Mg2SrTeO6 (R-3, no. 148) by r²SCAN → formation energy -2.30 eV/atom
K2MgZnF6 (Fm-3m) by r²SCAN → formation energy -3.20 eV/atom
TiNbCN (R3m, no. 160) by TM → formation energy -1.19 eV/atom
Pb5SiC2 (R3m) by PET-OMat-S (machine-learned potential) → formation energy 0.94 eV/atom
CdCu2SiSTeSe2 (Cm, no. 8) by HSE06 → formation energy -0.49 eV/atom
WTiZrSi6 (P2, no. 3) by optB88-vdW (remark: doubtful: it includes the strain energy of another functional's geometry) → formation energy -0.35 eV/atom
Rb2LuGaBr3Cl3 (P1) by HSE06 → formation energy -1.89 eV/atom
PbB2HfSe6 (R-3, no. 148) by PBEsol → formation energy -0.40 eV/atom
Nb3TaC2N2 (P3m1, no. 156) by PBEsol → formation energy -0.80 eV/atom
In3SbTe2 (P-3m1, no. 164) by optB86b-vdW → formation energy -0.21 eV/atom
InHg2AgSeS3 (Cm, no. 8) by TPSS (remark: doubtful: it includes the strain energy of another functional's geometry) → formation energy -0.23 eV/atom
SnAlSc (I4/mmm, no. 139) by r²SCAN → formation energy -0.49 eV/atom
Hf2S2SeTe (P3m1) by HSE06 (remark: doubtful: it includes the strain energy of another functional's geometry) → formation energy -1.49 eV/atom
ordered Ti3In0.5Ga0.5 (P-6m2, no. 187) by r²SCAN → formation energy -0.26 eV/atom
TiTaN (P4/nmm, no. 129) by PBEsol → formation energy -0.90 eV/atom
IrTaHf2O8 (Cmm2, no. 35) by LDA (remark: doubtful: it includes the strain energy of another functional's geometry) → formation energy -3.03 eV/atom
AgZn5 (P-62m) by RPA@r2SCAN → formation energy -0.06 eV/atom
ordered GaAs0.8Sb0.2 (Cm, no. 8) by MACE-MPA-0 (machine-learned potential) → formation energy -0.30 eV/atom
Au2Rb2Cs2AsP (Pm, no. 6) by PBEsol → formation energy -0.46 eV/atom
ordered Ta0.6Nb0.4 (I4/mmm, no. 139) by PET-OMat-S (machine-learned potential) → formation energy 0.00 eV/atom
Sr2Ca2Mg2P2BiSb (Cm, no. 8) by PBEsol → formation energy -0.98 eV/atom
RhRuP (F-43m, no. 216) by RPA@r2SCAN → formation energy -0.47 eV/atom
AlYGe (P-62m, no. 189) by PET-OMat-S (machine-learned potential) → formation energy -0.60 eV/atom
ZnHg3CdSe5 (Imm2, no. 44) by r²SCAN → formation energy -0.46 eV/atom
CaSr2SbCl3 (P4/mmm, no. 123) by PET-OMAD-S (machine-learned potential) → formation energy -1.93 eV/atom
Zn2AgBa (R-3m, no. 166) by OFR2 (remark: doubtful: it includes the strain energy of another functional's geometry) → formation energy -0.20 eV/atom
WRu2Cu (Fm-3m) by PBEsol → formation energy 0.10 eV/atom
Al5In2As6P (R3m, no. 160) by HSE06 (remark: doubtful: it includes the strain energy of another functional's geometry) → formation energy -0.54 eV/atom
AlPd2La (R-3m, no. 166) by rSCAN → formation energy -0.91 eV/atom
BiEu2Sb2 (Immm, no. 71) by PBEsol → formation energy -0.87 eV/atom
Y2NS (P6_3/mmc, no. 194) by r2SCAN-L (remark: doubtful: it includes the strain energy of another functional's geometry) → formation energy -2.04 eV/atom
TlSiP (R3m, no. 160) by PET-OMAD-S (machine-learned potential) → formation energy 0.19 eV/atom